compound, space group, method, result
CaMgMo2O8, I-4m2, r²SCAN, bandgap pressure coefficient αP -3.2 meV/GPa; calculated V(dE_g/dV) 0.28 eV; calculated volume deformation potential of the minimum direct band gap 0.28 eV; bulk modulus 89.1 GPa
Sc3Ru3Ge2B, P-62m, r²SCAN, mean net atomic charge of Sc from Bader analysis 1.56 e; mean net atomic charge of Ru from Bader analysis -0.68 e; mean net atomic charge of Ge from Bader analysis -1.08 e; mean net atomic charge of B from Bader analysis -0.49 e
Ba3Pd2In, P2_1/c, r²SCAN, mean net atomic charge of Ba from Bader analysis 1.09 e; mean net atomic charge of Pd from Bader analysis -1.42 e; mean net atomic charge of In from Bader analysis -0.44 e
Cs3Cd2Br7, I4/mmm, r2SCAN+rVV10, mean Cs Bader volume 39.1 Å^3; mean Cd Bader volume 16.6 Å^3; mean Br Bader volume 38.3 Å^3
HfTiAg2, P4mm, r²SCAN, shear modulus μ 51.8 GPa; E 136 GPa; Poisson's coefficient ν 0.31; ρ 10.1 g/cm³; bulk modulus 120 GPa; universal anisotropy factor AU 1.4
SrNpO3, Imma, r²SCAN, absolute local spin moment on Np including SOC 2.44 μB
C7H5KO5S, P-1, r2SCAN+rVV10, nearest-neighbour H–O distance 1.00 Å; nearest-neighbour H–C distance 1.08 Å; nearest-neighbour C–O distance 1.22 Å; smallest carbon–carbon separation d_min 1.38 Å; nearest-neighbour O–S distance 1.45 Å; nearest-neighbour K–O distance 2.63 Å
SrCa2Au3, Cmmm, r²SCAN, 5d-projected electron count per Au site in the occupied bands 9.9; Au 5d-band center vs. EF (occupied states) -4.70 eV